Crystal & Space group & Case & Method & Remark & Result \\
\hline
amorphous In-Zn mixed oxide with a molar In-to-Zn ratio of 1:5 & - & Zn atom (bonded to 4 O; 3.52 Å from the defect) at an O vacancy holding two H (charge +2; as one H on metal and a hydroxyl; the missing O was bonded to 4 Zn; nearest metals Zn at 1.9 Å, Zn at 2.0 Å, Zn at 2.2 Å, Zn at 2.4 Å and Zn at 2.7 Å) & HSE06 on r2SCAN geometries & such values missed their lab check; a learned potential made the glass & ⁶⁷Zn quadrupolar coupling constant C_Q 18.0 MHz \\
diamond cubic silicon & Fd-3m, No. 227 & pair made of substitutional S and substitutional S, lowest-energy structure taken separately for each charge & DFT-HSE06 & - & lowest of the three principal elastic dipole components, charge +2, Fermi level pinned to the VBM (positive = lattice dilation) -5.8 eV; elastic dipole P$_{mid}$ (intermediate eigenvalue, positive for outward expansion of the crystal), charge +2, E$_{F}$ = VBM -5.8 eV; largest principal value of the elastic dipole tensor in charge state +2 with the Fermi level at the VBM (positive for lattice expansion) 13.7 eV \\
titanium & P6$_{3}$/mmc, No. 194 & diffusion of interstitial Ar & PBEsol on rescaled r2SCAN geometries & not checked against measurements & energy barrier to diffusion parallel to the (001) plane uncorrected for zero-point vibrations 0.85 eV; ZPE-corrected (001) in-plane migration barrier (ZPE from r2SCAN) 0.83 eV \\
gas-phase reaction HfCpCl3 + Si(OCH3)(OSiH3)3 → Hf(CH3O)Cl3 + Si(OSiH3)3(cyclo[CHCHCHCHCH]) & - & second reactant: a molecular model of a methoxy group; surface modeled: silica & PBE0-D3(BJ)//ωB97X-D3(BJ) & not checked against measurements; another of the model's groups binds in the highest saddle, which may lie too low & Δ‡H at 298 K (singlet PES, referenced to separated reactants) 116.2 kJ/mol \\
rutile germanium dioxide & P4$_{2}$/mnm, No. 136 & pair made of a Si-for-Ge substitution and an O vacancy, charge 0, C2v symmetry, local vibrational mode: the highest of 2, mainly a stretch of O-Si & DFT-r2SCAN & its lab check passed, but had no case like this & ν$_{harm}$ 929 cm^-1; wavenumber ν̃ in the harmonic approximation (Si-30 replacing Si-28 on the defect's Si site) 925 cm^-1; ω$_{harm}$ (¹⁶O→¹⁸O, one O at 1.67 Å from defect Si) 896 cm^-1 \\
clean Si$_{0.5}$Ge$_{0.5}$(001) with the 2×1 reconstruction & - & band of the Si-H stretch of SiH bonded to two Ge and Si (one mode per cell) at the reacting site after the step SiH3CH3(g) → SiH2CH3* + H* (at the two atoms of one dimer (bare Si and bare Si)), 2.5 nm² surface cell & r2SCAN+rVV10 & not checked against measurements; the product may have lower forms & integrated IR absorption intensity per cell, polarised along the surface normal 12 km/mol \\
cubic strontium titanate & Pm-3m, No. 221 & Re-for-Sr substitution & DD-RSH-CAM & spin-orbit coupling matters here, and is left out; less sure for a partly filled d or f shell & trap level E$_{t}$ − E$_{v}$ (4+/2+) 2.68 eV; trap depth E$_{c}$ − E$_{t}$ (4+/2+) 1.59 eV; trap level E$_{t}$ − E$_{v}$ (2+/1+) 3.65 eV; trap depth E$_{c}$ − E$_{t}$ (2+/1+) 0.62 eV \\
unsupported 5-cation-layer ZrO$_{2}$ (111) slab cleaved from the cubic Fm-3m phase & - & at +3% biaxial strain, bare, held to its symmetry & one-shot HSE06 on r2SCAN+rVV10 orbitals and geometries & not checked against measurements; keeps its phase only while its symmetry is held; the k-mesh can miss a band edge & ionisation energy I (mean of top and bottom faces) 7.60 eV; EA (average of both surfaces) 2.45 eV; theoretical band-gap energy (counting any surface states) 5.1 eV \\
beta-gallium oxide & C2/m, No. 12 & pair made of a Ca-for-Ga substitution and a Ga vacancy, charge -1, spin 1/2, on the Ga site with 4 O at a mean 1.84 Å and the Ga site with 6 O at a mean 2.00 Å, about C1 symmetry, nucleus: Ga with 5 O at 1.87 to 2.05 Å, 3.85 Å from the atom with the most spin & DD-PBE0 on HSE06 geometries & the isotropic part lacks core polarization & ⁶⁹Ga isotropic hyperfine coupling -7.07 MHz; dipolar hyperfine coupling T(⁶⁹Ga) (A∥ = A$_{iso}$ + 2T) 0.65 MHz \\
Al(N(CH3)2)(Me-amd) adsorbed on Al-terminated Ni2Al3(10-11) & - & Me-amd: N,N'-dimethylacetamidinate & RPBE//rev-vdW-DF2 & the same calculation in rev-vdW-DF2 missed its lab check & ΔE$_{form}$ (ref. Al(s), CH$_{4}$(g), NH$_{3}$(g), H$_{2}$(g)) 5.80 eV \\
baddeleyite-type hafnium oxide & - & Ir-for-Hf substitution, charge -2, spin 1/2, about C1 symmetry, nucleus: Hf with 7 O at 2.04 to 2.21 Å, 3.56 Å from the atom with the most spin & DFT-HSE06 & hardly checked against measurements for such a metal; this charge is never the stable one; the isotropic part lacks core polarization & ¹⁷⁷Hf principal hyperfine coupling constant (smallest in magnitude) 4.48 MHz; ¹⁷⁷Hf HFC principal value A$_{ii}$ (second largest in magnitude) 4.60 MHz; ¹⁷⁷Hf A-tensor eigenvalue of largest magnitude 5.84 MHz \\
*W(C$_{2}$H$_{5}$)Cl$_{4}$ + *H → *WCl$_{4}$ + *C$_{2}$H$_{6}$ on W(110) & - & - & r2SCAN+rVV10//rev-vdW-DF2 & this method puts whole depositions too far uphill & reaction energy relative to isolated adsorbed species, without coadsorbate interactions 0.27 eV \\